crystal, system, theory, remark, S_Cu–V_Cu pair migration barrier along [-101] [eV], S_Cu–V_Cu pair migration barrier along [1-21] [eV]
S diffusion along the coincidence interface of Cu(111) with O-terminated α-quartz SiO2(0001), "matched at 4:1 surface cells, rotated by 0°, SiO2 strained by 2.8% and 2.8%", RPBE, the same calculation in r2SCAN missed its lab check; an idealized interface, 0.84, 0.84